a-InGaZnO4 (low density, 5.24 g/cc), O atom (bonded to 1 In, 1 Ga and 1 Zn; 3.48 Å from the defect) at an O vacancy (charge 0; the missing O was bonded to 2 Ga and 2 Zn; nearest metals Ga at 1.5 Å, Ga at 1.6 Å, Zn at 2.5 Å, Zn at 3.3 Å and Zn at 3.6 Å) by DFT-r2SCAN (remark: such values missed their lab check; a learned potential made the glass) -> ¹⁷O quadrupole coupling constant (C_Q) 4.89 MHz, asymmetry parameter of the nuclear quadrupole interaction 0.25
4H-SiC in No. 186, complex of nitrogen at the carbon position and a nitrogen interstitial, 4H polytype, charge +1, spin 1/2, on the quasi-cubic site of C, about Cs symmetry, nucleus: Si with 1 N at 1.72 Å and 3 C at 1.84 to 1.90 Å, 2.51 Å from the atom with the most spin by DFT-HSE06 (remark: the isotropic part lacks core polarization) -> A_iso(²⁹Si) -70.4 MHz, anisotropic ²⁹Si hyperfine constant b (A∥ = a + 2b) -4.54 MHz
bare W(110), surface W atom (bonded to 10 W, and to S of the adsorbate; 0.1 Å above the adsorbate-free surface's top heavy atom; one of 2 alike) beside the adsorbed product of the step EtSH → SEt* + H* (EtSH dissociates at a bond to H), coverage 0.88 per nm² by r2SCAN ΔSCF on r2SCAN+rVV10 geometries (remark: its lab check passed, but had no case like this; the product may have lower forms) -> W 4f7/2 BE (vs. E_F, one-point calibration to experiment) 31.17 eV, ΔE_B(W 4f7/2) relative to the substrate line -0.22 eV, initial-state term of ΔE_B(W 4f7/2) relative to the substrate line -0.08 eV, final-state contribution to the W 4f7/2 core-level shift relative to the substrate peak -0.14 eV
amorphous Ga-Zn-O with Ga:Zn = 1:1, Zn atom (neighbours O at 1.95, 1.95 and 2.05 Å; nearest metal Ga at 2.64 Å; 4.6 Å from the defect) at an O vacancy holding one H (charge 0; as H on metal; the missing O was bonded to 2 Ga and 2 Zn; nearest metals Zn at 1.9 Å, Zn at 2.0 Å, Ga at 2.4 Å, Ga at 2.4 Å and Zn at 3.1 Å) by LAK on r2SCAN geometries (remark: a learned potential made the glass; this form is never the stable one in HSE06) -> N_s↑ − N_s↓ in the atom's PAW sphere 0.043 electrons, atomic p spin population (PAW sphere) 0.045 electrons, d-orbital spin population in the atom's PAW sphere 0.009 electrons
gaseous N2O⁺, doublet, cation of: nitrous oxide by ωB97X-D3(BJ) -> harmonic vibrational wavenumber (mode 1 of 4, in increasing order) 449 cm^-1, harmonic vibrational wavenumber (mode 2 of 4, in increasing order) 540 cm^-1, harmonic vibrational wavenumber (mode 3 of 4, in increasing order) 1178 cm^-1, harmonic vibrational wavenumber (mode 4 of 4, in increasing order) 1903 cm^-1
zinc-blende InP, antimony at the indium position, 1 × 10²⁰ cm⁻³ defects in the +1 charge state, 1 unpaired electron each, excluding scattering by free carriers by r2SCAN + T-matrix and Boltzmann transport (remark: this method missed its lab check on dopants that give free carriers; leaves out scattering by the defect's spin or reorientation) -> κ_lat at 300 K with the defects modeled as pure mass disorder 63.1 W/m-K
surface of amorphous HfO2, initially clean, on which O atoms at an areal density of 5.0 nm⁻² have each been replaced with 2 Br, reaction O(surface) + Br2(g) → 2 Br(surface) + 1/2 O2(g), surface unit cell of 1.20 nm² by r2SCAN+rVV10 (remark: not checked against measurements; a rebuilt layer, which a real surface needn't reach; one patch of a glass that a learned potential made) -> mean energy change of the reaction on going from zero to this coverage 0.09 eV
amorphous Ga-Zn-O with Ga:Zn = 1:5, O atom (bonded to 4 Zn; 2.76 Å from the defect) at an O vacancy holding two H (charge 0; as two H on metals; the missing O was bonded to 2 Ga and 1 Zn; nearest metals Ga at 1.7 Å, Zn at 1.9 Å, Ga at 2.9 Å, Zn at 3.4 Å and Zn at 3.6 Å) by LAK on r2SCAN geometries (remark: such values missed their lab check; a learned potential made the glass; includes a lasting rearrangement of the glass) -> ¹⁷O quadrupole coupling constant (C_Q) 2.57 MHz
amorphous oxide with a metal composition of In:Ga:Zn = 1:3:6, Zn atom (bonded to 5 O; 3.66 Å from the defect) at interstitial H (charge -1; as H on metal; nearest metals Zn at 1.6 Å, Zn at 1.7 Å, Ga at 2.3 Å, Zn at 2.8 Å and In at 3.1 Å) by DFT-r2SCAN (remark: not checked against measurements; a learned potential made the glass; usually not the lowest form at this charge; without the cell's charged background, about 0.2 eV higher per unit of positive charge; with the core hole its sign may differ) -> initial-state Zn 1s binding energy relative to the average for zinc in the defect-free film -0.32 eV, initial-state chemical shift of the Zn 1s XPS binding energy from the same atom's defect-free value -0.04 eV
bare TiN(100), reaction [C5H7O2]* + Hf(NMe2)4 → NMe2* + [C5H7O2]Hf(NMe2)3* (Hf(NMe2)4 = tetrakis(dimethylamido)hafnium) at a full inhibitor layer of acetylacetone (enol) (bound by Hacac → C5H7O2* + ½ H2; 3.4 per nm²), less one molecule per cell,, 1.78 nm² cell by optB88-vdW//r2SCAN+rVV10 (remark: not checked against measurements; other bonds change too) -> reaction energy before product desorption, relative to the separated reactants -0.34 eV
a parallel bilayer of WSe2 with its upper layer shifted 1/6 of the cell's long diagonal from AbA AbA stacking, at -4% biaxial strain, sites lettered from the bottom, anions in capitals, AbA BcB is at 1/3 by r2SCAN+rVV10 (remark: not checked against measurements) -> relative energy with respect to AbA BcB stacking 36.44 meV per unit cell, vertical distance between the nearest atomic planes of adjacent layers 3.633 angstrom, out-of-plane potential difference (top minus bottom, in vacuum) -5.9 mV
dried a-SiO2 slab with a free OH coverage of 1.4 nm⁻² and strained Si exposed at the surface, C atom (bonded to 3 H and C) of intact adsorbed BuOH, adsorbed at an areal density of 0.69/nm² by r2SCAN+rVV10 (remark: one small patch, and a learned potential made the glass; the surface is metastable, as it has a lower form) -> d_C-H 1.09 angstrom, d(C–C) 1.52 angstrom, perpendicular height above the outermost heavy atom of the adsorbate-free substrate -0.1 angstrom
OsAl in No. 221, interstitial aluminum by DFT-r2SCAN (remark: this method missed its lab check on diffusion in compounds; a lower path may exist; uses lower magnetic states in which it wasn't relaxed) -> migration energy 0.33 eV, E_a of diffusion including the defect formation energy, stoichiometric compound at 300 °C 6.22 eV
wurtzite GaN with Zn on 8.33% of the cation sites and Ti on 8.33% of the cation sites, (0001) film at +2% biaxial strain, one quasi-random Ga40Zn4Ti4N48 cell, single domain by DFT-r2SCAN (remark: not checked against measurements) -> elastic modulus C11 304 GPa, elastic modulus C12 107 GPa, elastic modulus C13 94 GPa, elastic modulus C33 313 GPa, elastic modulus C44 92 GPa
OH-terminated amorphous Ta2O5 (4.7 OH nm⁻²), reaction [C4H9S]* + Ru(tmm)(CO)3 → [C4H9S]Ru(tmm)(CO)2* + CO (Ru(tmm)(CO)3 = tricarbonyl(trimethylenemethane)ruthenium) at a full inhibitor layer of butanethiol (bound by BuSH + OH* → C4H9S* + H2O; 3.1 per nm²), 1.27 nm² surface unit cell by r2SCAN+rVV10 (remark: an unconfirmed saddle; one patch of a glass that a learned potential made; the slab has a lower form) -> transition-state Ru–S distance (reacting atoms) 3.32 angstrom, transition-state Ru–C distance (reacting atoms) 2.92 angstrom
amorphous Si3N4 with 4.3 NH2 and 4.3 NH per nm², reaction N-H* + MoCl5 → N-MoCl4* + HCl at a full inhibitor layer of acetic acid (bound by AcOH + NH2* → C2H3O2* + NH3; 4.3 per nm²), 1.16 nm² cell, gas at 10 Pa by transition-state theory on optB88-vdW//r2SCAN+rVV10 (remark: not checked against measurements; a higher saddle may lie on the way; from a constrained structure, not a true saddle; its edge-sharing tetrahedra may be unusually reactive; one patch of a glass that a learned potential made; the by-product is still bonded; the slab has a lower form; with estimated vibrations) -> log₁₀ of the net reaction rate per surface site (s⁻¹) at 250 °C, side reactions ignored 1.6, log₁₀ of the net reaction rate per surface site (s⁻¹) at 400 °C, side reactions ignored 0.8, log₁₀ of the net reaction rate per surface site (s⁻¹) at 550 °C, side reactions ignored 0.3
Ge in Fd-3m, cleavage through a sheet of interstitial H in the (111) plane, 14.31 H per nm² or 2 per primitive cell of the plane, neutral cell, cut between atomic planes 2.46 Å apart by DFT-r2SCAN (remark: the guests by themselves already part the crystal) -> decohesion stress at 2.2 Å opening without atomic relaxation 0.25 GPa
LaIn3 in No. 221, relaxed using the r2SCAN functional by LAK -> specific Sharvin conductance, (001) plane 0.602 ×10¹⁵ S/m², specific Sharvin conductance, (110) plane 0.606 ×10¹⁵ S/m², specific Sharvin conductance, (111) plane 0.592 ×10¹⁵ S/m²
the reaction CHCHC* + O* → CCHC* + OH* on Rh(111) by r2SCAN+rVV10//rev-vdW-DF2 (remark: not checked against measurements; the slab's lower magnetic state isn't used) -> ΔE of reaction with adsorbates at infinite separation 0.48 eV
Pt substituting for one Ti atom 4.5 Å beneath the Si-terminated (021) surface of C49-TiSi2, axes a < c < b, Pt relaxes off the site by BEEF-vdW on rescaled rev-vdW-DF2 geometries (remark: the same calculation in rev-vdW-DF2 missed its lab check on pure metals; the real surface would probably be partly covered by its own adatoms) -> E_sub (Pt replacing Ti, solid Pt and Ti as references) 2.51 eV
HF-induced Si–Cl bond rupture in SiCl2(OH)-Cl in aqueous media, explicit solvation by 3 further H2O, 1 mol dm⁻³ etchant, by an associative mechanism by ωB97M-V/SMD//B3LYP-D4 (remark: this method missed its lab check) -> free energy of activation ΔG_act (25 °C, max. rise from reactants or any prior minimum) 45.2 kJ mol⁻¹, log10 of the reaction rate per bond in 1/s from the Eyring equation at 25 °C with 1 M etchant 4.9, dilute-limit log k at 25 °C (k = second-order Eyring rate constant per bond in M⁻¹ s⁻¹) 4.9
amorphous HfF4, ligand transfer F* + Si(CH3)4 → CH3* + SiF(CH3)3, which hands CH3 to a top Hf atom (originally bonded to 6 F), 1.39 nm² cell by RPBE//r2SCAN+rVV10 (remark: r2SCAN+rVV10 missed its lab check on barriers; one site of one small amorphous model; the barrier may be largely the molecule's release from another site) -> E_a from the adsorbed state 1.63 eV, E_TS − E_separated reactants 1.96 eV, reverse activation energy from the adsorbed products 1.02 eV, E_a,overall (largest rise from any state to a later one, incl. desorption) 1.96 eV
rutile GeO2, aluminum at the germanium position, charge 0, spin 1/2, about Cs symmetry, nucleus: O with 3 Ge at 1.89 to 1.90 Å, 2.66 Å from the atom with the most spin, mean of 2 alike by r2SCAN on HSE06 geometries -> nuclear quadrupole coupling constant of ¹⁷O 7.17 MHz, net spin within the atom's Voronoi cell 0.031 electrons
CH3F* → CH3* + F* on Mo(111) by harmonic transition-state theory on r2SCAN+rVV10//rev-vdW-DF2 (remark: the same calculation in rev-vdW-DF2 missed its lab check on barriers) -> log10(k_f/s⁻¹) at 200 °C 5.2, log10(k_f/s⁻¹) at 300 °C 6.3, log10(k_f/s⁻¹) at 400 °C 7.1, log₁₀(k_−1/s⁻¹), reverse step, per site with θ = 1 for each reacting adsorbate, T = 300 °C -13.8, log10 γ at 300 °C, γ = reaction probability per gas-surface collision -3.9